First-principles data

1. InAlSe2 in I-42d: HSE06 hybrid DFT electron band mass 0.35 m0
2. rhombohedral ScBi2FeO6 in R-3, #148: DFT (PBEsol) (remark: doubtful) electron band mass 3.00 m0
3. chalcopyrite AgAlS2, shear strain of +4.5% between the [110] and [001] directions: PBEsol+D3(BJ) electron band mass 0.22 m0
4. tetragonal Mg3S2Se in P-4m2, #115: DFT (PBEsol) electron band mass 0.23 m0
5. CdB2O3F2 in P31m: SCAN+rVV10 electron band mass 0.54 m0
6. monoclinic C4O2Se4 in P21/c, #14, +1.5% equibiaxial strain in (010): r2SCAN+D4 electron band mass 2.33 m0
7. rhombohedral LaGaO3, shear strain of +1.8% between the [0001] and [1-100] directions: r2SCAN meta-GGA electron band mass 0.48 m0
8. triclinic ScGaNb2O8 in P-1, #2, +4.5% equibiaxial strain in (010): DFT (PBEsol) electron band mass 2.72 m0
9. triclinic Na2AlGaSSe3 in P1, #1: HSE06 hybrid DFT electron band mass 0.25 m0
10. monoclinic Cd4Mg3ZnS2Te6 in Cm, #8, shear strain of +1.5% between the [010] and [100] directions: r2SCAN meta-GGA electron band mass 0.16 m0
11. Kr in Fm-3m, at 3 GPa: HSE06+D3 electron band mass 0.39 m0; vs measured: Kr (solid, Fm-3m) at ambient pressure: electron mass 0.5 m_e (from Wannier series of methyl iodide impurity, impurity absorption spectra)
12. ScIn3S6 in R-3, +0.5% biaxial strain in the (10-10) plane: r2SCAN meta-GGA electron band mass 0.19 m0
13. monoclinic C6H21AlN3P in Cc, #9: rVV10 (remark: doubtful) electron band mass 4.87 m0
14. orthorhombic Ba4AgAuO6 in Cmcm, #63, at 15 gigapascals: DFT (PBEsol) electron band mass 0.81 m0
15. tetragonal SrCaHf2O6 in P4/mmm, #123: MS2 electron band mass 0.48 m0
16. orthorhombic NaSr2Pb2B3N6 in Fmmm, #69: DFT (PBEsol) electron band mass 0.49 m0
17. tetragonal Rb4NaInLi2Te4 in I-42m, #121: optB86b-vdW electron band mass 0.41 m0
18. monoclinic TeO2 in C2/c, #15, shear strain of +4.5% between the [100] and [010] directions: HSE06+D3 electron band mass 0.49 m0
19. TeAsI in P21/m: PBEsol+D3(BJ) electron band mass 0.22 m0
20. rhombohedral Al6Ge5 in R-3c, #167: r2SCAN+D3(BJ) electron band mass 0.21 m0
21. AlB3N3P in P-6m2: rev-vdW-DF2 (remark: doubtful: the gap is so narrow that the bands may be inverted) electron band mass 0.42 m0
22. CdZn4SeTe4 in Imm2: HSE06 hybrid DFT electron band mass 0.11 m0
23. MgHg2Zn2Se5 in C2221: DFT-LDA electron band mass 0.04 m0
24. tetragonal Al4SnSiS2 in I-4, #82: mBJ electron band mass 0.41 m0